Simulation summary

1. Pt2 S8 Sn1 Ti1 in C2/m, #12: PBE a 11.87 Å, cell length b 7.211 Å, cell length c 7.235 Å, ρ 5.211 g/cm^3, mean NN distance 2.428 Å, β angle of the conventional unit cell 123.2 deg
2. GeSSe, sheet: PBE lowest optical phonon frequency at Γ (imaginary shown as negative) 122.8 cm⁻¹
3. Cu1 Ga8 Y2 in P4/mmm, #123, [100] axis strained uniaxially by -0.5%: PBE cell volume per atom 18.9 Å3/atom
4. Co2 Fe1 Mn1 in P4mm, #99, [100] axis strained uniaxially by +1%: MEAM (force field) ΔE vs. the undeformed cell 0.575 meV per atom, σ (uniaxial, tension positive) 1.585 GPa